{"compound": "L10 NiPt", "system": "(110) face, 5.8 Å film", "method": "DFT-PBE", "mean NN distance [Å]": 2.599, "distance between the top and bottom atomic planes of the slab [Å]": 3.773, "shortest nearest-neighbor distance [Å]": 2.582}
{"compound": "WMo3S3Te5", "space_group": "P1", "system": "Cl substituting for S (site 3 of 3), 1 in 6", "method": "r2SCAN+rVV10", "substitution energy E_sub [eV]": 1.02}
{"compound": "InGaAl2N4", "space_group": "Pm", "system": "Mg dopant on an Al site (MgAl) (site 2 of 2), 1 in 8", "method": "PBEsol+D3", "remark": "doubtful: it includes the strain energy of another functional's geometry", "substitution energy E_sub [eV]": 2.45}
{"compound": "Sn3S2Se", "space_group": "P-3m1", "system": "neutral Sn-on-S antisite, 24-atom cell, from the pure elements", "method": "DFT-r2SCAN", "remark": "doubtful: it includes the strain energy of another functional's geometry", "defect formation energy [eV]": 2.12}
{"compound": "In2Al2P2SbAs", "space_group": "Pm", "method": "B3LYP", "remark": "doubtful: it includes the strain energy of another functional's geometry", "InAlPAs–InAlPSb mixing energy (Pm endmembers as reference) [meV/atom]": -10.83}
{"compound": "Al4InP3Sb2", "space_group": "Cm", "method": "DFT-PBEsol", "volume [Å^3/atom]": 24.7}
{"compound": "BaSrTe4O12", "space_group": "Amm2", "method": "DFT-r2SCAN", "effective mass of electrons [m₀]": 1.13}
{"compound": "Sn2S3Se", "space_group": "Cm", "system": "2D sheet, 2 layers", "method": "HSE06@PBE", "computed bandgap energy [eV]": 1.73}
{"compound": "RuO2", "space_group": "Pa-3", "system": "(110) surface, 6.8 Å film", "method": "DFT-PBE", "remark": "doubtful: it includes the strain energy of another functional's geometry", "γ_surf [J/m²]": 1.56}
{"compound": "NaAu2CdGe2", "space_group": "Imm2", "method": "DFT-PBE", "a-axis length [Å]": 4.289, "cell parameter along the b axis [Å]": 7.156, "c [Å]": 8.187, "crystallographic density Dx [g/cm³]": 8.915, "mean NN distance [Å]": 2.748, "shortest nearest-neighbor distance [Å]": 2.573}
{"compound": "PdPt3", "space_group": "Pm-3m", "method": "PET-OMat-S (machine-learned potential)", "volume [Å^3/atom]": 15.5}
{"compound": "Li4HfZrO6", "space_group": "C2", "method": "DFT-PBE", "Li2ZrO3–Li2HfO3 mixing energy (C2/c endmembers as reference) [meV/atom]": 0.153}